Computed values

interstitial O near the interface of HfO2/SiO2 on Si(001), 0.1 Å into the amorphous SiO2 from interface 2, the first interface of SiO2 with HfO2, bonded to 1 Hf + 1 O + 1 Si at charge 0, bonded to 1 Hf + 1 Si at charge -2
functional: r2SCAN
remark: one site in one model; one charge is only metastable; its depth differs with its charge; the same calculation in HSE06 missed its lab check
transition level above valence band of Si (0/-1): -0.89 eV